Relaxed structures from a DFT study of the reaction CH3* → CH2* + H* (decomposition of an adsorbed fragment; the group's H moves to a surface Si atom that is bonded to its site, and its C atom bonds to a surface Si atom that is bonded to its site) at neighbouring atoms of two dimers in one row (Si-CH3 and Si-H) on otherwise clean Si(001)-2×1

They can include metastable forms, forms that only their symmetry keeps from distorting, and reference structures, such as a clean host or a free molecule. Many lattices were held, and may come from another functional. Learned potentials proposed many of the starting structures, and made any amorphous part.

A slab (1 C, 36 H and 112 Si atoms), relaxed in r2SCAN+rVV10 with the first 64 atoms held:
149
Lattice="15.3748 0 0 0 15.3748 0 0 0 25" pbc="T T F"
H 1.922 0.789 6
H 5.766 0.789 6
H 9.609 0.789 6
H 13.453 0.789 6
H 1.922 3.055 6
H 5.766 3.055 6
H 9.609 3.055 6
H 13.453 3.055 6
H 1.922 4.633 6
H 5.766 4.633 6
H 9.609 4.633 6
H 13.453 4.633 6
H 1.922 6.899 6
H 5.766 6.899 6
H 9.609 6.899 6
H 13.453 6.899 6
H 1.922 8.476 6
H 5.766 8.476 6
H 9.609 8.476 6
H 13.453 8.476 6
H 1.922 10.742 6
H 5.766 10.742 6
H 9.609 10.742 6
H 13.453 10.742 6
H 1.922 12.32 6
H 5.766 12.32 6
H 9.609 12.32 6
H 13.453 12.32 6
H 1.922 14.586 6
H 5.766 14.586 6
H 9.609 14.586 6
H 13.453 14.586 6
Si 1.922 1.922 6.968
Si 5.766 1.922 6.968
Si 9.609 1.922 6.968
Si 13.453 1.922 6.968
Si 1.922 5.766 6.968
Si 5.766 5.766 6.968
Si 9.609 5.766 6.968
Si 13.453 5.766 6.968
Si 1.922 9.609 6.968
Si 5.766 9.609 6.968
Si 9.609 9.609 6.968
Si 13.453 9.609 6.968
Si 1.922 13.453 6.968
Si 5.766 13.453 6.968
Si 9.609 13.453 6.968
Si 13.453 13.453 6.968
Si 0 1.922 8.327
Si 3.844 1.922 8.327
Si 7.687 1.922 8.327
Si 11.531 1.922 8.327
Si 0 5.766 8.327
Si 3.844 5.766 8.327
Si 7.687 5.766 8.327
Si 11.531 5.766 8.327
Si 0 9.609 8.327
Si 3.844 9.609 8.327
Si 7.687 9.609 8.327
Si 11.531 9.609 8.327
Si 0 13.453 8.327
Si 3.844 13.453 8.327
Si 7.687 13.453 8.327
Si 11.531 13.453 8.327
Si 3.9 0 9.676
Si 7.673 -0.001 9.691
Si 11.567 0 9.698
Si 15.349 0 9.687
Si 3.866 3.843 9.683
Si 7.634 3.842 9.677
Si 11.557 3.841 9.673
Si 15.323 3.843 9.671
Si 3.9 7.687 9.678
Si 7.672 7.687 9.69
Si 11.567 7.688 9.697
Si 15.349 7.687 9.688
Si 3.869 11.531 9.683
Si 7.641 11.533 9.681
Si 11.564 11.533 9.668
Si 15.326 11.532 9.67
Si 1.948 0 10.937
Si 1.896 3.845 10.935
Si 9.595 3.838 10.922
Si 1.947 7.687 10.938
Si 1.899 11.53 10.933
Si 9.609 11.535 10.922
Si 9.618 -0.001 10.991
Si 9.617 7.686 10.986
Si 5.783 0.001 11.128
Si 13.467 -0.001 11.143
Si 5.747 3.845 11.134
Si 13.442 3.843 11.117
Si 5.783 7.689 11.13
Si 13.465 7.686 11.143
Si 5.75 11.531 11.134
Si 13.444 11.532 11.116
Si 1.919 1.923 12.26
Si 9.609 1.945 12.278
Si 9.613 5.731 12.265
Si 1.92 5.765 12.263
Si 1.921 9.61 12.26
Si 9.606 9.641 12.264
Si 9.609 13.427 12.279
Si 1.923 13.451 12.259
Si 5.75 1.922 12.537
Si 13.466 1.932 12.535
Si 5.757 5.768 12.538
Si 13.46 5.751 12.536
Si 5.759 9.609 12.54
Si 13.463 9.623 12.532
Si 13.47 13.44 12.536
Si 5.753 13.456 12.536
Si 3.73 1.817 13.795
Si 7.777 1.949 13.779
Si 0.108 2.032 13.796
Si 11.434 1.954 13.765
Si 0.105 5.651 13.793
Si 7.796 5.731 13.764
Si 11.423 5.715 13.763
Si 3.735 5.878 13.798
Si 3.735 9.505 13.794
Si 11.427 9.649 13.758
Si 0.107 9.723 13.791
Si 7.8 9.652 13.767
Si 0.112 13.339 13.795
Si 7.785 13.424 13.769
Si 11.443 13.423 13.778
Si 3.734 13.564 13.796
Si 0.987 -0.001 14.522
Si 2.854 3.848 14.532
Si 0.977 7.687 14.519
Si 2.853 11.535 14.53
Si 8.438 7.69 14.831
Si 10.812 7.684 14.827
Si 8.467 15.373 14.843
Si 10.778 0.003 14.854
Si 8.423 3.842 14.981
Si 10.819 3.834 15.026
Si 8.397 11.538 15.025
Si 10.793 11.532 14.982
Si 3.198 7.692 15.249
Si 3.208 0.002 15.253
Si 0.631 3.844 15.258
Si 0.628 11.529 15.259
C 9.627 7.688 16.32
H 11.363 3.838 16.413
H 7.855 11.534 16.413
H 9.625 6.786 16.934
H 9.632 8.591 16.932

A slab (1 C, 36 H and 112 Si atoms), relaxed in r2SCAN+rVV10 with the first 64 atoms held:
149
Lattice="15.3748 0 0 0 15.3748 0 0 0 25" pbc="T T F"
H 1.922 0.789 6
H 5.766 0.789 6
H 9.609 0.789 6
H 13.453 0.789 6
H 1.922 3.055 6
H 5.766 3.055 6
H 9.609 3.055 6
H 13.453 3.055 6
H 1.922 4.633 6
H 5.766 4.633 6
H 9.609 4.633 6
H 13.453 4.633 6
H 1.922 6.899 6
H 5.766 6.899 6
H 9.609 6.899 6
H 13.453 6.899 6
H 1.922 8.476 6
H 5.766 8.476 6
H 9.609 8.476 6
H 13.453 8.476 6
H 1.922 10.742 6
H 5.766 10.742 6
H 9.609 10.742 6
H 13.453 10.742 6
H 1.922 12.32 6
H 5.766 12.32 6
H 9.609 12.32 6
H 13.453 12.32 6
H 1.922 14.586 6
H 5.766 14.586 6
H 9.609 14.586 6
H 13.453 14.586 6
Si 1.922 1.922 6.968
Si 5.766 1.922 6.968
Si 9.609 1.922 6.968
Si 13.453 1.922 6.968
Si 1.922 5.766 6.968
Si 5.766 5.766 6.968
Si 9.609 5.766 6.968
Si 13.453 5.766 6.968
Si 1.922 9.609 6.968
Si 5.766 9.609 6.968
Si 9.609 9.609 6.968
Si 13.453 9.609 6.968
Si 1.922 13.453 6.968
Si 5.766 13.453 6.968
Si 9.609 13.453 6.968
Si 13.453 13.453 6.968
Si 0 1.922 8.327
Si 3.844 1.922 8.327
Si 7.687 1.922 8.327
Si 11.531 1.922 8.327
Si 0 5.766 8.327
Si 3.844 5.766 8.327
Si 7.687 5.766 8.327
Si 11.531 5.766 8.327
Si 0 9.609 8.327
Si 3.844 9.609 8.327
Si 7.687 9.609 8.327
Si 11.531 9.609 8.327
Si 0 13.453 8.327
Si 3.844 13.453 8.327
Si 7.687 13.453 8.327
Si 11.531 13.453 8.327
Si 3.894 0 9.674
Si 11.566 0 9.693
Si 15.345 0.001 9.689
Si 3.872 3.84 9.685
Si 7.66 3.846 9.697
Si 11.562 3.847 9.681
Si 15.328 3.842 9.671
Si 3.889 7.687 9.67
Si 7.654 7.689 9.675
Si 11.57 7.687 9.692
Si 15.343 7.686 9.686
Si 3.873 11.534 9.684
Si 7.654 11.529 9.695
Si 11.557 11.528 9.678
Si 15.331 11.533 9.668
Si 7.652 15.373 9.678
Si 1.944 0 10.936
Si 1.902 3.842 10.936
Si 1.941 7.687 10.933
Si 9.602 7.689 10.95
Si 1.903 11.532 10.935
Si 9.622 3.867 10.975
Si 9.616 11.506 10.967
Si 9.6 15.369 10.954
Si 13.459 0.008 11.144
Si 5.757 3.831 11.134
Si 13.45 3.839 11.117
Si 5.769 7.69 11.114
Si 13.463 7.681 11.143
Si 5.754 11.545 11.138
Si 13.449 11.536 11.107
Si 5.772 15.373 11.127
Si 1.924 1.921 12.262
Si 9.609 1.924 12.277
Si 1.92 5.766 12.258
Si 9.639 5.799 12.305
Si 1.922 9.609 12.257
Si 9.611 9.581 12.301
Si 9.578 13.439 12.27
Si 1.926 13.453 12.261
Si 5.766 1.91 12.547
Si 13.453 1.934 12.547
Si 13.452 5.742 12.535
Si 5.737 5.763 12.51
Si 5.745 9.612 12.516
Si 13.47 9.63 12.514
Si 13.473 13.447 12.524
Si 5.773 13.467 12.553
Si 3.739 1.81 13.797
Si 7.79 1.802 13.808
Si 0.108 2.034 13.795
Si 11.428 2.035 13.81
Si 0.104 5.653 13.787
Si 11.441 5.718 13.804
Si 7.748 5.791 13.76
Si 3.733 5.877 13.79
Si 3.735 9.503 13.788
Si 7.759 9.621 13.76
Si 11.457 9.598 13.763
Si 0.107 9.72 13.786
Si 0.112 13.342 13.794
Si 11.443 13.418 13.759
Si 7.804 13.517 13.801
Si 3.741 13.566 13.796
Si 0.983 0.002 14.528
Si 10.509 0.027 14.541
Si 2.861 3.843 14.525
Si 8.696 3.813 14.54
Si 0.981 7.686 14.519
Si 2.858 11.535 14.524
Si 10.754 11.515 14.925
Si 8.358 11.55 14.974
Si 8.037 7.702 15.056
Si 11.285 7.672 15.103
Si 0.64 3.847 15.249
Si 10.915 3.869 15.22
Si 3.208 7.691 15.247
Si 8.294 15.353 15.241
Si 3.206 0 15.254
Si 0.633 11.528 15.251
C 9.638 7.698 16.056
H 12.405 7.691 16.096
H 7.856 11.524 16.379
H 9.634 6.821 16.718
H 9.641 8.587 16.7

A slab (1 C, 36 H and 112 Si atoms), relaxed in r2SCAN+rVV10 with the first 64 atoms held:
149
Lattice="15.3748 0 0 0 15.3748 0 0 0 25" pbc="T T F"
H 1.922 0.789 6
H 5.766 0.789 6
H 9.609 0.789 6
H 13.453 0.789 6
H 1.922 3.055 6
H 5.766 3.055 6
H 9.609 3.055 6
H 13.453 3.055 6
H 1.922 4.633 6
H 5.766 4.633 6
H 9.609 4.633 6
H 13.453 4.633 6
H 1.922 6.899 6
H 5.766 6.899 6
H 9.609 6.899 6
H 13.453 6.899 6
H 1.922 8.476 6
H 5.766 8.476 6
H 9.609 8.476 6
H 13.453 8.476 6
H 1.922 10.742 6
H 5.766 10.742 6
H 9.609 10.742 6
H 13.453 10.742 6
H 1.922 12.32 6
H 5.766 12.32 6
H 9.609 12.32 6
H 13.453 12.32 6
H 1.922 14.586 6
H 5.766 14.586 6
H 9.609 14.586 6
H 13.453 14.586 6
Si 1.922 1.922 6.968
Si 5.766 1.922 6.968
Si 9.609 1.922 6.968
Si 13.453 1.922 6.968
Si 1.922 5.766 6.968
Si 5.766 5.766 6.968
Si 9.609 5.766 6.968
Si 13.453 5.766 6.968
Si 1.922 9.609 6.968
Si 5.766 9.609 6.968
Si 9.609 9.609 6.968
Si 13.453 9.609 6.968
Si 1.922 13.453 6.968
Si 5.766 13.453 6.968
Si 9.609 13.453 6.968
Si 13.453 13.453 6.968
Si 0 1.922 8.327
Si 3.844 1.922 8.327
Si 7.687 1.922 8.327
Si 11.531 1.922 8.327
Si 0 5.766 8.327
Si 3.844 5.766 8.327
Si 7.687 5.766 8.327
Si 11.531 5.766 8.327
Si 0 9.609 8.327
Si 3.844 9.609 8.327
Si 7.687 9.609 8.327
Si 11.531 9.609 8.327
Si 0 13.453 8.327
Si 3.844 13.453 8.327
Si 7.687 13.453 8.327
Si 11.531 13.453 8.327
Si 3.897 0 9.673
Si 7.672 0 9.687
Si 11.579 0 9.694
Si 15.349 0 9.685
Si 3.865 3.844 9.684
Si 7.634 3.843 9.678
Si 11.561 3.841 9.671
Si 15.321 3.842 9.674
Si 3.903 7.687 9.679
Si 7.673 7.687 9.691
Si 11.564 7.687 9.7
Si 15.349 7.687 9.687
Si 3.866 11.531 9.684
Si 7.635 11.532 9.677
Si 11.562 11.534 9.671
Si 15.321 11.533 9.674
Si 1.947 0 10.934
Si 1.895 3.844 10.937
Si 9.598 3.844 10.918
Si 1.948 7.687 10.935
Si 1.896 11.532 10.937
Si 9.599 11.531 10.918
Si 9.625 0 10.974
Si 9.616 7.687 10.993
Si 5.781 0 11.119
Si 13.473 0 11.145
Si 5.748 3.846 11.135
Si 13.439 3.836 11.124
Si 5.786 7.687 11.134
Si 13.465 7.687 11.14
Si 5.748 11.529 11.134
Si 13.439 11.539 11.124
Si 1.92 1.92 12.26
Si 9.634 1.946 12.264
Si 9.605 5.731 12.271
Si 1.921 5.766 12.262
Si 1.921 9.609 12.261
Si 9.606 9.644 12.272
Si 9.634 13.429 12.265
Si 1.921 13.455 12.26
Si 5.747 1.914 12.53
Si 13.454 1.925 12.547
Si 5.76 5.765 12.545
Si 13.466 5.751 12.531
Si 5.761 9.61 12.544
Si 13.465 9.623 12.529
Si 13.454 13.449 12.547
Si 5.749 13.461 12.53
Si 3.73 1.813 13.798
Si 11.423 1.871 13.792
Si 0.107 2.028 13.795
Si 7.784 1.961 13.758
Si 0.107 5.654 13.797
Si 7.801 5.722 13.777
Si 11.432 5.718 13.758
Si 3.736 5.874 13.797
Si 3.736 9.503 13.795
Si 0.107 9.718 13.794
Si 7.801 9.654 13.777
Si 11.433 9.657 13.759
Si 0.107 13.345 13.795
Si 7.784 13.416 13.76
Si 11.422 13.505 13.791
Si 3.732 13.565 13.798
Si 0.991 -0.001 14.53
Si 8.771 0.001 14.52
Si 2.851 3.846 14.53
Si 0.984 7.687 14.529
Si 2.853 11.532 14.528
Si 8.433 7.688 14.842
Si 10.806 7.688 14.818
Si 8.431 3.831 15.022
Si 10.819 3.812 14.953
Si 8.431 11.544 15.022
Si 10.82 11.565 14.954
Si 10.974 0.001 15.183
Si 3.215 0.001 15.263
Si 0.628 3.841 15.256
Si 3.21 7.689 15.252
Si 0.63 11.531 15.253
C 9.636 7.688 16.32
H 7.883 3.802 16.408
H 7.882 11.569 16.407
H 9.645 6.786 16.934
H 9.645 8.59 16.933

A slab (1 C, 36 H and 112 Si atoms), relaxed in r2SCAN+rVV10 with the first 64 atoms held:
149
Lattice="15.3748 0 0 0 15.3748 0 0 0 25" pbc="T T F"
H 1.922 0.789 6
H 5.766 0.789 6
H 9.609 0.789 6
H 13.453 0.789 6
H 1.922 3.055 6
H 5.766 3.055 6
H 9.609 3.055 6
H 13.453 3.055 6
H 1.922 4.633 6
H 5.766 4.633 6
H 9.609 4.633 6
H 13.453 4.633 6
H 1.922 6.899 6
H 5.766 6.899 6
H 9.609 6.899 6
H 13.453 6.899 6
H 1.922 8.476 6
H 5.766 8.476 6
H 9.609 8.476 6
H 13.453 8.476 6
H 1.922 10.742 6
H 5.766 10.742 6
H 9.609 10.742 6
H 13.453 10.742 6
H 1.922 12.32 6
H 5.766 12.32 6
H 9.609 12.32 6
H 13.453 12.32 6
H 1.922 14.586 6
H 5.766 14.586 6
H 9.609 14.586 6
H 13.453 14.586 6
Si 1.922 1.922 6.968
Si 5.766 1.922 6.968
Si 9.609 1.922 6.968
Si 13.453 1.922 6.968
Si 1.922 5.766 6.968
Si 5.766 5.766 6.968
Si 9.609 5.766 6.968
Si 13.453 5.766 6.968
Si 1.922 9.609 6.968
Si 5.766 9.609 6.968
Si 9.609 9.609 6.968
Si 13.453 9.609 6.968
Si 1.922 13.453 6.968
Si 5.766 13.453 6.968
Si 9.609 13.453 6.968
Si 13.453 13.453 6.968
Si 0 1.922 8.327
Si 3.844 1.922 8.327
Si 7.687 1.922 8.327
Si 11.531 1.922 8.327
Si 0 5.766 8.327
Si 3.844 5.766 8.327
Si 7.687 5.766 8.327
Si 11.531 5.766 8.327
Si 0 9.609 8.327
Si 3.844 9.609 8.327
Si 7.687 9.609 8.327
Si 11.531 9.609 8.327
Si 0 13.453 8.327
Si 3.844 13.453 8.327
Si 7.687 13.453 8.327
Si 11.531 13.453 8.327
Si 3.897 0.001 9.674
Si 7.673 0 9.687
Si 11.58 0 9.693
Si 15.35 0 9.685
Si 3.863 3.844 9.685
Si 7.631 3.843 9.676
Si 11.557 3.84 9.675
Si 15.319 3.842 9.675
Si 3.903 7.687 9.679
Si 7.675 7.687 9.692
Si 11.565 7.687 9.699
Si 15.349 7.688 9.687
Si 3.866 11.531 9.684
Si 7.638 11.532 9.679
Si 11.563 11.534 9.671
Si 15.321 11.533 9.674
Si 1.947 0 10.935
Si 1.893 3.843 10.938
Si 9.59 3.839 10.922
Si 1.948 7.688 10.936
Si 1.896 11.532 10.936
Si 9.603 11.53 10.92
Si 9.617 7.685 10.994
Si 9.626 15.372 10.972
Si 5.783 0.001 11.12
Si 13.474 0 11.145
Si 5.746 3.848 11.134
Si 13.437 3.835 11.125
Si 5.788 7.69 11.134
Si 13.466 7.687 11.141
Si 5.749 11.53 11.134
Si 13.439 11.541 11.124
Si 1.919 1.92 12.262
Si 9.641 1.939 12.265
Si 9.615 5.727 12.274
Si 1.922 5.766 12.262
Si 1.922 9.61 12.261
Si 9.61 9.642 12.273
Si 9.639 13.428 12.266
Si 1.921 13.454 12.262
Si 5.748 1.918 12.529
Si 13.45 1.923 12.549
Si 5.759 5.767 12.543
Si 13.463 5.751 12.531
Si 5.762 9.611 12.545
Si 13.465 9.624 12.528
Si 5.75 13.462 12.529
Si 13.452 13.451 12.549
Si 3.732 1.815 13.798
Si 11.419 1.872 13.793
Si 0.104 2.026 13.796
Si 7.781 1.967 13.764
Si 0.105 5.655 13.793
Si 7.797 5.73 13.777
Si 11.432 5.71 13.764
Si 3.735 5.878 13.799
Si 3.736 9.505 13.796
Si 0.105 9.723 13.792
Si 7.803 9.66 13.775
Si 11.436 9.655 13.762
Si 0.107 13.346 13.797
Si 7.787 13.418 13.756
Si 11.423 13.508 13.797
Si 3.734 13.565 13.797
Si 0.992 -0.001 14.532
Si 8.767 0.007 14.521
Si 2.855 3.848 14.53
Si 0.977 7.689 14.523
Si 2.853 11.534 14.53
Si 8.451 7.694 14.831
Si 10.823 7.683 14.826
Si 8.463 3.838 14.979
Si 10.859 3.806 15.008
Si 8.435 11.549 15.022
Si 10.823 11.565 14.958
Si 10.971 0.005 15.189
Si 0.631 3.842 15.249
Si 3.217 0.002 15.261
Si 3.2 7.692 15.251
Si 0.629 11.533 15.256
C 9.638 7.687 16.319
H 11.382 3.824 16.404
H 7.883 11.571 16.407
H 9.633 6.784 16.931
H 9.644 8.588 16.933

A slab (1 C, 36 H and 112 Si atoms), relaxed in r2SCAN+rVV10 with the first 64 atoms held:
149
Lattice="15.3748 0 0 0 15.3748 0 0 0 25" pbc="T T F"
H 1.922 0.789 6
H 5.766 0.789 6
H 9.609 0.789 6
H 13.453 0.789 6
H 1.922 3.055 6
H 5.766 3.055 6
H 9.609 3.055 6
H 13.453 3.055 6
H 1.922 4.633 6
H 5.766 4.633 6
H 9.609 4.633 6
H 13.453 4.633 6
H 1.922 6.899 6
H 5.766 6.899 6
H 9.609 6.899 6
H 13.453 6.899 6
H 1.922 8.476 6
H 5.766 8.476 6
H 9.609 8.476 6
H 13.453 8.476 6
H 1.922 10.742 6
H 5.766 10.742 6
H 9.609 10.742 6
H 13.453 10.742 6
H 1.922 12.32 6
H 5.766 12.32 6
H 9.609 12.32 6
H 13.453 12.32 6
H 1.922 14.586 6
H 5.766 14.586 6
H 9.609 14.586 6
H 13.453 14.586 6
Si 1.922 1.922 6.968
Si 5.766 1.922 6.968
Si 9.609 1.922 6.968
Si 13.453 1.922 6.968
Si 1.922 5.766 6.968
Si 5.766 5.766 6.968
Si 9.609 5.766 6.968
Si 13.453 5.766 6.968
Si 1.922 9.609 6.968
Si 5.766 9.609 6.968
Si 9.609 9.609 6.968
Si 13.453 9.609 6.968
Si 1.922 13.453 6.968
Si 5.766 13.453 6.968
Si 9.609 13.453 6.968
Si 13.453 13.453 6.968
Si 0 1.922 8.327
Si 3.844 1.922 8.327
Si 7.687 1.922 8.327
Si 11.531 1.922 8.327
Si 0 5.766 8.327
Si 3.844 5.766 8.327
Si 7.687 5.766 8.327
Si 11.531 5.766 8.327
Si 0 9.609 8.327
Si 3.844 9.609 8.327
Si 7.687 9.609 8.327
Si 11.531 9.609 8.327
Si 0 13.453 8.327
Si 3.844 13.453 8.327
Si 7.687 13.453 8.327
Si 11.531 13.453 8.327
Si 3.904 0.003 9.677
Si 7.673 0.001 9.685
Si 11.589 -0.001 9.687
Si 15.354 0 9.685
Si 3.863 3.842 9.682
Si 7.637 3.847 9.691
Si 11.54 3.844 9.688
Si 15.319 3.84 9.673
Si 3.9 7.686 9.676
Si 7.658 7.687 9.678
Si 11.578 7.689 9.686
Si 15.354 7.687 9.681
Si 3.862 11.533 9.679
Si 7.647 11.527 9.691
Si 11.551 11.53 9.683
Si 15.32 11.534 9.673
Si 1.951 0.001 10.935
Si 1.894 3.843 10.935
Si 1.948 7.686 10.935
Si 9.615 7.694 10.942
Si 1.895 11.532 10.935
Si 9.584 3.866 10.975
Si 9.601 11.503 10.968
Si 9.636 15.37 10.956
Si 5.789 0.011 11.129
Si 5.739 3.842 11.136
Si 13.434 3.828 11.118
Si 5.779 7.682 11.131
Si 13.474 7.687 11.13
Si 5.742 11.535 11.124
Si 13.439 11.543 11.12
Si 13.478 15.371 11.144
Si 1.923 1.922 12.261
Si 9.61 1.925 12.281
Si 1.922 5.764 12.26
Si 9.573 5.805 12.295
Si 1.922 9.609 12.258
Si 9.603 9.579 12.302
Si 9.642 13.436 12.268
Si 1.922 13.454 12.26
Si 13.457 1.921 12.547
Si 13.473 5.745 12.511
Si 5.761 5.757 12.54
Si 5.747 9.616 12.519
Si 13.47 9.624 12.513
Si 5.749 13.464 12.523
Si 5.765 1.923 12.551
Si 13.45 13.451 12.551
Si 11.45 5.795 13.744
Si 7.784 13.424 13.749
Si 3.735 1.818 13.798
Si 11.435 1.806 13.813
Si 0.11 2.026 13.798
Si 7.788 2.031 13.819
Si 0.107 5.651 13.791
Si 7.773 5.713 13.807
Si 3.737 5.873 13.792
Si 3.736 9.502 13.789
Si 7.758 9.611 13.77
Si 11.454 9.596 13.756
Si 0.106 9.719 13.786
Si 0.107 13.344 13.794
Si 11.421 13.511 13.801
Si 3.735 13.564 13.796
Si 8.722 0.029 14.538
Si 2.851 3.848 14.53
Si 10.511 3.809 14.533
Si 0.982 7.686 14.52
Si 2.855 11.531 14.525
Si 0.993 15.371 14.531
Si 10.817 11.536 14.907
Si 7.991 7.677 15.05
Si 8.427 11.524 14.981
Si 11.239 7.691 15.12
Si 8.3 3.867 15.225
Si 3.208 7.688 15.247
Si 0.63 11.529 15.249
Si 10.937 15.352 15.237
Si 3.217 0.002 15.256
Si 0.627 3.842 15.255
C 9.595 7.693 16.06
H 12.375 7.667 16.094
H 7.894 11.554 16.374
H 9.59 6.814 16.719
H 9.594 8.58 16.71
